Computed values

- CuAl2 [I4/mcm], pair of substitutional manganese (replacing copper) and interstitial hydrogen atoms, θ-phase, 96 lattice sites per supercell, pair distance 1.60 Å, sharing 3 host neighbours, H sitting next to 3 Al atoms: r²SCAN (remark: the functionals find different magnetic states) local magnetic moment on Mn 2.30 μB, local magnetic moment on H 0.02 μB
- 4H-SiC [P63mc], B on Si's site next to S on C's site, 4H polytype, charge 0, spin 1/2, on the hexagonal site of C and the hexagonal site of Si, about Cs symmetry, nucleus: Si with 4 C at 1.88 to 1.89 Å, 3.1 Å from the atom with the most spin, mean of 2 alike: HSE06 (remark: the cell is far too small for this state; sensitive to the k-mesh) net unpaired spin inside the atomic Voronoi polyhedron 0.017 electrons, atomic s spin population ρ_s (PAW sphere) 0.003 electrons, spin-up minus spin-down p occupation in the atom's PAW sphere 0.004 electrons, N_d↑ − N_d↓ in the atom's PAW sphere 0.002 electrons
- O vacancy close to the GaAs(110)/HfO2 interface, 0.8 Å into the amorphous HfO2 from interface 1, the upper (110) face of GaAs against HfO2, at a site bonded to 1 Ga + 2 Hf: TASK (remark: one site in one model; one charge is only metastable; a lower structure may be missing; the same calculation in HSE06 missed its lab check) +2/+1 trap level above the GaAs valence band edge -0.33 eV, +2/0 trap level above the GaAs valence band edge -0.39 eV
- a-Ga-Zn-O (cation ratio Ga:Zn = 5:1), O atom (bonded to 4 Ga; to 3 Ga without the defect; 3.72 Å from the defect) at an O vacancy (charge +2; the missing O was bonded to 3 Ga; nearest metals Ga at 2.3 Å, Ga at 2.3 Å, Ga at 2.9 Å, Ga at 3.0 Å and Zn at 3.3 Å): LAK on r2SCAN geometries (remark: such values missed their lab check; a learned potential made the glass; includes a lasting rearrangement of the glass) ¹⁷O quadrupole coupling C_Q (eQV_zz/h) -2.71 MHz
- hydroxylated Al2O3(0001) of the α phase, with 15.3 bridging OH groups per nm², reaction O-H* + SnMe(NMe2)3 → O-SnMe(NMe2)2* + HNMe2 (first ligand exchange), lateral cell size 1.37 nm²: RPBE//r2SCAN+rVV10 (remark: not checked against measurements; other bonds change too) overall reaction energy ΔE (isolated reactants → isolated products) 0.00 eV
- amorphous In-Ga-Zn-O (In:Ga:Zn = 5:1:6), O atom (bonded to 2 In and 2 Ga; 3.95 Å from the defect) at an O vacancy (charge 0; the missing O was bonded to 2 In and 2 Zn; nearest metals In at 1.7 Å, Zn at 1.7 Å, In at 2.4 Å, Zn at 2.7 Å and Zn at 3.1 Å): r²SCAN (remark: not checked against measurements; a learned potential made the glass; with the core hole its sign may differ) O 1s XPS binding energy shift (initial-state approximation) referenced to the mean of all O sites in the defect-free film 0.76 eV, initial-state chemical shift of the O 1s XPS binding energy from the same atom's defect-free value -0.17 eV
- Os [P63/mmc], Ta diffusing by the vacancy mechanism, replacing osmium, with an osmium-site vacancy as its partner: r²SCAN QTAIM (Bader) net atomic charge of Ta at the saddle point 1.52 e, μ(Ta) at the transition state 0 μB, V_rel (saddle point) 2.5 Å³, shortest Ta-Os interatomic distance at the saddle point 2.68 Å
- Sr4Ti3O10:Pb (Ruddlesden-Popper structure, 4 Pb in place of Sr per 2 f.u.), minimum-energy arrangement found, unstressed, space group P1, Ruddlesden-Popper parent axes a ≤ b: PBEsol (remark: the same calculation in PBEsol on the r2SCAN+rVV10 structure missed its lab check) ion-clamped dielectric constant in the a direction 6.85, high-frequency relative permittivity ε_∞ in the b direction 6.31, optical permittivity ε_∞ along c 6.69
- monoclinic Ga2O3, Ir-for-Ga substitution (IrGa), gallium site having 6 oxygen neighbours, mean distance 2.00 Å, excess of spin-up over spin-down worth 1 μB at charge +1 and 0 μB at charge 0: HSE06 (remark: such energies were too low in their lab check) photon energy of vertical emission on electron capture at charge +1, if radiative 1.10 eV, vertical excitation energy from the defect level to the CBM, initial charge state 0 2.67 eV
- initially bare α-quartz SiO2(0001), closed by siloxane bridges, after replacing 4.9 O per nm² by S, 1.44 nm² cell: r2SCAN+rVV10 (remark: from a provisional projection) avg. ICOHP(Si–O) before modification (intact back bonds, lifted surface Si bound to 2 added S) -9.14 eV, avg. intact Si-O back-bond ICOHP (after modification, lifted surface Si bonded to 2 added S) -8.16 eV
- hydroxylated m-HfO2(-111) slab with 2.3 singly coordinated and 2.3 bridge-bonded OH groups per nm² of surface, N atom (in C8H20HfN2; bonded to 2 C and Hf) of the adsorbed product of the step O-H* + O-Hf(NEt2)3* → (O)2Hf(NEt2)2* + HNEt2 (earlier: Hf(NEt2)4 binds at O-H and loses NEt2 as HNEt2), adsorption density 0.76 nm⁻²: r2SCAN ΔSCF on r2SCAN+rVV10 geometries (remark: not checked against measurements; the product may have lower forms) ΔBE(N 1s) relative to N bonded to 2 C and Hf in Hf(NEt2)4(g) -0.17 eV, initial-state part of the N 1s shift (relative to N bonded to 2 C and Hf in gaseous Hf(NEt2)4) 0.64 eV
- amorphous Ga-Zn oxide (Ga:Zn = 1:2), Zn atom (bonded to 4 O; 3.49 Å from the defect) at an O vacancy (charge 0; the missing O was bonded to 1 Ga and 3 Zn; nearest metals Zn at 1.4 Å, Ga at 1.7 Å, Zn at 2.5 Å, Zn at 2.7 Å and Zn at 2.8 Å): HSE06 on r2SCAN geometries (remark: such values missed their lab check; a learned potential made the glass; the sign means little, as η is near 1) ⁶⁷Zn NQCC (C_Q) 22.3 MHz